Computed values

r²SCAN+rVV10 gives the polar Pca2₁ phase of Hf0.5Zr0.5O2 with 9.38 cat.% Be and compensating vacancies on 4.69% of O sites (stress-free, Zr15Hf14Be3O61 SQS supercell, one configuration) a mean Bader charge of Be of 1.77 e, a mean Bader charge of Hf of 2.72 e, a mean Bader charge of Zr of 2.68 e and a mean Bader charge of O of -1.37 e.